Calculated properties

[r²SCAN] tetragonal As₂CoLaRh (space group #129): average interband ε₂ between 800 and 2500 nm = 27
[r²SCAN] monoclinic Pd₃Sb₂Sr₂ (space group #12): average interband ε₂ between 800 and 2500 nm = 17